DFT results

compound	space group	theory	remark	result
Pb$_{2}$Co$_{2}$RuMn	P$\bar{3}$m1, No. 164	PET-OMat-S (machine-learned potential)	-	C44 35.59 GPa
ZrSi$_{5}$C$_{5}$Sn	P3, No. 143	PET-OMat-S (machine-learned potential)	-	C44 66.93 GPa; polycrystalline Poisson's ratio ν (Hill average) 0.321; speed of sound (longitudinal, polycrystalline) 7.326 km s⁻¹; transverse acoustic velocity v$_{T}$ in polycrystalline form 3.759 km s⁻¹; Debye temperature from elastic constants 537.6 K
Al$_{2}$MnReSi$_{2}$	P$\bar{4}$m2, No. 115	PET-OMat-S (machine-learned potential)	not the ground state	C44 66.80 GPa
ZnGeN$_{2}$	P3m1, No. 156	PET-OMat-S (machine-learned potential)	-	C44 67.68 GPa; polycrystalline Poisson's ratio ν (Hill average) 0.263; speed of sound (longitudinal, polycrystalline) 6.574 km s⁻¹; transverse acoustic velocity v$_{T}$ in polycrystalline form 3.727 km s⁻¹; Debye temperature from elastic constants 539.4 K
Au2AgN	P4/mmm, tetragonal	PBEsol	-	C44 10.39 GPa; polycrystalline Poisson's ratio ν (Hill average) 0.387
VHfO$_{4}$	R$\bar{3}$m, No. 166	PET-OMat-S (machine-learned potential)	-	C44 169.8 GPa; polycrystalline Poisson's ratio ν (Hill average) 0.306; speed of sound (longitudinal, polycrystalline) 7.037 km s⁻¹; transverse acoustic velocity v$_{T}$ in polycrystalline form 3.717 km s⁻¹; Debye temperature from elastic constants 572.4 K
GeSi$_{2}$C$_{2}$Sn	P3m1, No. 156	PET-OMAD-S (machine-learned potential)	-	C44 59.09 GPa
Ru$_{4}$GeSi$_{3}$	R3, No. 146	MACE-MPA-0 (machine-learned potential)	-	C44 97.09 GPa